Simulation summary

* Mo2Tc (I4/mmm): r2SCAN+rVV10 magnetic moment per atom 0.00 Bohr magnetons per atom
* MgBr2 (magnesium bromide) (P-3m1): r2SCAN+rVV10 magnetic moment per atom 0.00 Bohr magnetons per atom